Ge1 Si5(0001) surface in R32, no. 155, 12.7 Å slab, dangling bonds saturated with H / SCAN / EA 3.7 eV
ZnSi2O5 in Cmcm, (001) surface, 4.9 Å film / HSE06 hybrid DFT / EA 3.8 eV
Pb2SnS2Te in P-3m1, (10-10) surface, 7.4 Å film / SCAN+rVV10 / EA 3.9 eV
Hf1 N2 O1 Zr1(100) surface in I4mm, no. 107, 8.0 Å slab / HSE06 hybrid DFT / EA 1.9 eV
Ge1 O4 Sn1(001) surface in Pmmm, no. 47, 9.8 Å slab / r2SCAN meta-GGA / EA 5.5 eV
H3 Na1 O3 Zn1(110) surface in P4₂bc, no. 106, 7.6 Å slab / GGA-PBEsol / EA 3.0 eV
CdZn3S3Se in Cm, (010) surface, 7.8 Å film / DFT-LDA / EA 4.2 eV
Al5 As3 Sb2(100) surface in Imm2, no. 44, 8.3 Å slab / r2SCAN meta-GGA / EA 4.0 eV
Sc1 Te4, (100)-oriented slab, approximately 13 Å thick / GGA-PBEsol / EA 4.9 eV
Bi2SSeI2 in Pm, sheet, 3 layers / DFT-LDA (remark: doubtful) / EA 4.8 eV
F4 Li1 Mn1(110) surface in P2₁/c, no. 14, 8.5 Å slab / LDA+U / EA 5.7 eV
As2 S1 Te2 in P-1, no. 2, nanosheet, number of layers: 2 / HISS / EA 5.0 eV
As1 Ba1 Cu1(001) surface in P2₁3, no. 198, 9.9 Å slab / HSEsol / EA 1.9 eV
Ba1 Bi1 Cu1 Se3(010) surface in P2₁/m, no. 11, 6.2 Å slab / N12 / EA 3.0 eV
Ag1 Ba1 Se3 Y1(110) surface in Cmcm, no. 63, 8.1 Å slab / HSE06 hybrid DFT / EA 2.6 eV
LaAgO in P4/nmm, (100) surface, 10.0 Å film / DFT-LDA / EA 2.6 eV